## Fm-3m Rh(110) on Pm-3m TbMg(110)
r2SCAN+rVV10 results
work of separation: 4.51 J/m²
shortest distance across: 2.63 Å
contact potential: 0.830 eV

## monoclinic ScNbO4 (010) covered by SiO2 (001) [P41212]
r2SCAN+rVV10 results
work of separation: 2.69 J/m²
shortest distance across: 1.66 Å
interface dipole: 2.37 eV

## hexagonal MoN (11-20) covered by hexagonal Mg (0001)
r2SCAN+rVV10 results
work of separation: 2.25 J/m²
shortest distance across: 2.12 Å
contact potential: -0.250 eV

## 1:2 ordered perovskite Ba3MgNb2O9 (01-11) covered by cubic KMgF3 (100)
r2SCAN+rVV10 results
work of separation: 2.02 J/m²
shortest distance across: 1.94 Å
interface dipole: 1.11 eV

## cubic IrP3 (100) covered by tetragonal LaOBr (001)
r2SCAN+rVV10 results
work of separation: 0.265 J/m²
shortest distance across: 3.34 Å
interface dipole: -0.0718 eV

## Fm-3m BaF2(110) on Imma MgB7(001), fit 3
r2SCAN+rVV10 results
work of separation: 0.811 J/m²
shortest distance across: 1.55 Å
interface dipole: -2.38 eV

## orthorhombic SnWO4 (010) covered by rhombohedral Ga2O3 (01-12)
r2SCAN+rVV10 results
work of separation: 0.887 J/m²
shortest distance across: 2.19 Å
interface dipole: 0.521 eV

## trigonal BiPO4 (0001) covered by cubic CaF2 (111)
r2SCAN+rVV10 results
work of separation: 0.926 J/m²
shortest distance across: 2.25 Å
interface dipole: -1.04 eV

## P42/mnm GeO2(110) on P3121 BaZnO2(01-12)
r2SCAN+rVV10 results
work of separation: 1.71 J/m²
shortest distance across: 1.78 Å
interface dipole: 2.42 eV

## W(110) on Ta2C(0001) (anti-CdI2 structure)
r2SCAN+rVV10 results
work of separation: 5.92 J/m²
work of adhesion (at most twice the metal's surface energy): 5.92 J/m²
contact angle: 59.1 degrees
spacing: 2.41 Å

## interface between Os (0001) and Zr-terminated 211 MAX-structured Zr2SnC (0001)
r2SCAN+rVV10 results
work of separation: 5.28 J/m²
work of adhesion (at most twice the metal's surface energy): 5.28 J/m²
contact angle: 63.4 degrees
spacing: 2.44 Å

## SiC (100) [F-43m] covered by cubic GaN (100), lattice match 2
r2SCAN+rVV10 results
work of separation: 9.53 J/m²
shortest distance across: 1.83 Å
interface dipole: 0.661 eV

## monoclinic Te2O5 (001) covered by cubic BeS (110)
r2SCAN+rVV10 results
work of separation: 1.09 J/m²
shortest distance across: 1.56 Å
interface dipole: 0.789 eV

## trigonal BaMg2P2 (0001) covered by trigonal CaI2 (0001), lattice match 2
r2SCAN+rVV10 results
work of separation: 0.215 J/m²
shortest distance across: 3.31 Å
interface dipole: -0.326 eV

## tetragonal BaMoO4 (001) covered by cubic BaSnO3 (100)
r2SCAN+rVV10 results
work of separation: 1.15 J/m²
shortest distance across: 2.24 Å
interface dipole: 0.337 eV

## tetragonal CuAl2 (110) covered by cubic ZrN (100), lattice match 2
r2SCAN+rVV10 results
work of separation: 1.87 J/m²
shortest distance across: 2.09 Å
contact potential: -2.31 eV

## Fm-3m LiF(100) on P4/nmm BaZrN2(001), fit 2
r2SCAN+rVV10 results
work of separation: 0.527 J/m²
shortest distance across: 2.17 Å
interface dipole: 0.959 eV

## cubic SnF3 (100) covered by B1 LiF (100), lattice match 2
r2SCAN+rVV10 results
work of separation: 0.359 J/m²
shortest distance across: 1.93 Å
interface dipole: -0.687 eV

## F-43m InSb(110) on P3121 BaZnO2(10-10)
r2SCAN+rVV10 results
work of separation: 1.01 J/m²
shortest distance across: 2.11 Å
interface dipole: 0.668 eV

## R-3m Bi(01-12) on P63mc CdSe(10-10)
r2SCAN+rVV10 results
remark: this method failed a lab check: work of separation
work of separation: 0.408 J/m²

## cubic HfN (100) covered by tetragonal TaRu (101)
r2SCAN+rVV10 results
work of separation: 3.08 J/m²
shortest distance across: 2.34 Å
contact potential: 2.54 eV

## Fm-3m NaF(100) on Fm-3m BaSe(100), fit 2
r2SCAN+rVV10 results
work of separation: 0.357 J/m²
shortest distance across: 2.87 Å
interface dipole: -0.868 eV

## orthorhombic SrSnO3 (010) covered by cubic LuS (100)
r2SCAN+rVV10 results
remark: this method failed a lab check: work of separation
work of separation: 3.07 J/m²

## P63/mmc Ru(10-11) on Cm B4C(010)
r2SCAN+rVV10 results
remark: this method failed a lab check: work of separation
work of separation: 4.56 J/m²